| Crystal | Space group | Case | Theory | Remark | Result |
|---|---|---|---|---|---|
| OH/NH-covered β-Si$_{3}$N$_{4}$(0001), with 6.0 OH nm⁻² and 6.0 NH nm⁻² | - | reaction O-H* + Hf(MeCp)2Me(OMe) → O-Hf(MeCp)2(OMe)* + CH4 (Hf(MeCp)2Me(OMe) = methoxo(methyl)bis(methylcyclopentadienyl)hafnium), 1.50 nm² cell | rev-vdW-DF2//r2SCAN+rVV10 | r2SCAN+rVV10 missed its lab check on barriers; a lower path may exist; the slab has a lower form | transition-state energy relative to the adsorbed state 0.82 eV; transition-state level, with the zero of energy at the separated reactants -0.15 eV |
| an isolated pair of neutral Be and Zn atoms | - | lowest electronic state found, relative to the separate atoms | scalar-relativistic LDA | not checked against measurements | interaction energy ΔE$_{int}$ at 0.8 Å 54.25 eV; interaction energy ΔE$_{int}$ at 0.9 Å 34.86 eV; interaction energy ΔE$_{int}$ at 1 Å 23.46 eV; interaction energy ΔE$_{int}$ at 1.1 Å 16.31 eV; interaction energy ΔE$_{int}$ at 1.2 Å 11.44 eV; interaction energy ΔE$_{int}$ at 1.3 Å 8.001 eV |
| a-InZnO (In:Zn = 1:2) | - | O atom (bonded to 2 In and 2 Zn; 2.68 Å from the defect) at interstitial H (charge -1; as H on metal; nearest metals Zn at 1.6 Å, Zn at 1.8 Å, Zn at 2.3 Å, Zn at 3.1 Å and In at 3.3 Å) | LAK on r2SCAN geometries | such values missed their lab check; a learned potential made the glass; usually not the lowest form at this charge; includes a lasting rearrangement of the glass | ¹⁷O C_Q 2.84 MHz |
| one Mo atom on free-standing monolayer InSe with one Se vacancy in the upper face | - | - | HSE06+rVV10 on r2SCAN+rVV10 geometries | not checked against measurements; the highest hop lies on one face, not in the crossing; leaving the opening costs more | activation energy for penetration of the sheet from its lowest-energy site 3.04 eV |
| isolated neutral Rh–Au diatomic system | - | lowest electronic state found, head-on collision, by centre-of-mass energy | scalar-relativistic r2SCAN | not checked against measurements | distance of closest approach at 1000 eV 0.741 Å; distance of closest approach at 3000 eV 0.545 Å |
| the (11-27)[1-100] symmetric tilt grain boundary in hcp Zr | - | - | DFT-PBEsol | the same calculation in r2SCAN missed its lab check; may depend on the cell's size; the boundary is a wide layer | grain boundary energy 0.663 J/m^2 |
| a-Al$_{2}$O$_{3}$ (7.2 OH/nm²) | - | bis(ethylbenzene)molybdenum adsorbed on a full inhibitor layer of ethanol (bound by EtOH + OH* → C2H5O* + H2O; 5.4 per nm²), 1.11 nm² cell, gas at 10 Pa | transition-state theory on optB88-vdW//r2SCAN+rVV10 | not checked against measurements; crowded by its periodic images; one patch of a glass that a learned potential made; the slab has a lower form; with estimated vibrations | common logarithm of the fraction of sites occupied by the intact molecule at equilibrium at 250 °C, disregarding reactions -5.9 |
| Si$_{30}$B$_{8}$O$_{72}$ model of borosilicate glass with four B for every 15 Si | - | reaction Si-O + H2O → Si-OH + H-O of one molecule with one Si-O bond, at one 1.63 Å bond picked as typical, with the attacked Si bonded to 4 O, and the leaving O to 2 Si at an angle of 140° to the bond | r2SCAN+rVV10 | not checked against measurements; the glass is a bond-switching model | E(pre-reaction complex) − E(empty glass) − E(free molecule) -0.49 eV |
| SiClF adsorbate on the silicon-terminated (111) face of C54-structured TiSi$_{2}$ already covered by 17.6 additional silicon atoms per square nanometer | - | 1.36 nm² cell | optB88-vdW//rev-vdW-DF2 | the same calculation in rev-vdW-DF2 missed its lab check on clean surfaces; the surface itself rearranges; the layer rearranges into a lower form than its reference; the layer has a lower arrangement that the search missed; the search may have missed a lower arrangement of the layer | ΔE$_{form}$ (ref. HF(g), SiH$_{4}$(g), HCl(g), H$_{2}$(g)) -3.63 eV; weakening of adsorption relative to the clean surface (positive if weaker) -1.15 eV |
| methylated amorphous SiO2 (a model of SiOCH), with 2.8 Si-CH3 and 1.4 OH per nm², carrying the product of O-H* + Ru(EtCp)2 → O-Ru(EtCp)* + EtCpH | - | H2 adsorbed, 1.45 nm² cell | ωB97M-V//r2SCAN+rVV10 | not checked against measurements; one patch of a glass that a learned potential made; the precursor's own reaction is doubtful; the slab may have a lower form | adsorption energy of the intact molecule, negative when bound -0.49 eV |
| O$_{3}$ adsorbed on the clean β-Mo$_{2}$N(001) surface | - | coverage 0.69 per nm², reacted: split into 3 × O (on Mo), 2 O-O bonds opened | vdW-DF2 | the same calculation in r2SCAN+rVV10 missed its lab check; the surface is metastable, as it has a lower form; other products may be lower | E$_{ads}$ for reactive adsorption from the gas phase (negative if exothermic) -11.67 eV |
| a-InGaZnO$_{4}$ model prepared by cooling at 3 K/ps | - | In atom (bonded to 4 O; 3.44 Å from the defect) at an O vacancy holding two H (charge +2; as one H on metal and a hydroxyl; the missing O was bonded to 3 Ga; nearest metals Ga at 1.6 Å, Ga at 2.1 Å, Ga at 2.7 Å, Ga at 2.9 Å and In at 3.4 Å) | LAK on r2SCAN geometries | such values missed their lab check, which had only other elements; a learned potential made the glass; includes a lasting rearrangement of the glass | ¹¹⁵In nuclear quadrupole coupling constant (C_Q) -160 MHz |
| the gas-phase dissociative ionization e⁻ + MoH3 → MoH2 + H⁺ + 2 e⁻ | - | - | CCSD(T)//ωB97X-D3(BJ) | not checked against measurements | 0 K thermochemical threshold energy 16.02 eV |
| ordered In$_{0.125}$Al$_{0.875}$N | Cm, monoclinic | Co interstitial defect, an ordered alloy, with the pure elements as reservoirs | r2SCAN with HSE06 band edges | a lower state may be missing; not checked against measurements | energy of defect formation with the Fermi level at the gap centre 4.15 eV; most stable charge state with the Fermi level at midgap 1 e |
| gas-phase reaction CH3CH2I → C2H4 + HI | - | - | ωB97M(2)//PBE0-D3(BJ) | not checked against measurements | ΔH_298K of reaction 92.8 kJ mol⁻¹ |
| amorphous ZrSiO$_{4}$ network | - | reaction Zr-O + H2O → Zr-OH + H-O of one molecule with one Zr-O bond, at one 2.12 Å bond picked as typical, with the attacked Zr bonded to 7 O, and the leaving O to 3 Zr at angles of 109° and 132° to the bond | transition-state theory on r2SCAN+rVV10 | not checked against measurements; a learned potential made the glass; other bonds change too; the search is unsure in glasses with a metal; includes the molecule's move from another atom, where it may react more easily; rough, as the saddle's unstable mode wasn't resolved; the attacked bond doesn't fully break; no tunnelling or back reaction | log₁₀ of the elementary-step rate constant in s⁻¹ once the molecule has reached the bond, at 400 °C -4.7; log₁₀ of the elementary-step rate constant in s⁻¹ once the molecule has reached the bond, at 900 °C 2.6 |